formula  symmetry  case  functional  result
In<sub>5</sub>Ga<sub>2</sub>P<sub>4</sub>As<sub>3</sub>  #160  -  PET-OMat-S (machine-learned potential)  softest optical mode frequency at q = 0 (negative if unstable) 27.81 cm-1
HfZrSe4  P-3m1  +2.25% biaxial strain in the (0001) plane, other dimensions held  PET-OMat-S+D3(BJ) (machine-learned potential)  softest optical mode frequency at q = 0 (negative if unstable) 25.79 cm-1
ordered In<sub>0.25</sub>Ga<sub>0.25</sub>Al<sub>0.5</sub>N  P-42m, tetragonal  +1% biaxial strain in the (001) plane, other dimensions held  DFT (PBEsol)  softest optical mode frequency at q = 0 (negative if unstable) 152.4 cm-1; direction-averaged optical dielectric constant 5.813
hexagonal-diamond Ge  #194  uniaxially strained by +2.4% along [11-20]  DFT (PBE)  softest optical mode frequency at q = 0 (negative if unstable) 51.19 cm-1
BiAlO<sub>3</sub>  #160  -  PBE+D3(BJ)  softest optical mode frequency at q = 0 (negative if unstable) 107.2 cm-1; direction-averaged optical dielectric constant 6.054; polarization-averaged long-wavelength refractive index 2.460; n<sub>e</sub> − n<sub>o</sub> -0.104
ScAlP2  P3m1  -  DFT (PBEsol)  softest optical mode frequency at q = 0 (negative if unstable) 66.99 cm-1
KCd4P3  R-3m  -3% biaxial strain in the (0001) plane  PET-OMAD-S (machine-learned potential)  softest optical mode frequency at q = 0 (negative if unstable) 42.15 cm-1
Ga4TeSe3  P3m1  +2.4% uniaxial strain along [11-20], other dimensions held  PBE+D3(BJ)  softest optical mode frequency at q = 0 (negative if unstable) 17.24 cm-1
Li<sub>3</sub>OBr antiperovskite  -  -  SevenNet-0 (machine-learned potential)  softest optical mode frequency at q = 0 (negative if unstable) 156.7 cm-1
ScTaO<sub>4</sub>  #119  -  MACE-MPA-0 (machine-learned potential)  softest optical mode frequency at q = 0 (negative if unstable) 93.35 cm-1
NbBi  I41md  +1.6% biaxial strain in the (001) plane  PET-MAD-S 1.6 (machine-learned potential)  softest optical mode frequency at q = 0 (negative if unstable) 92.83 cm-1
Pb<sub>2</sub>AlNbO<sub>6</sub>  #123  -  PET-OMat-S (machine-learned potential)  softest optical mode frequency at q = 0 (negative if unstable) -79.20 cm-1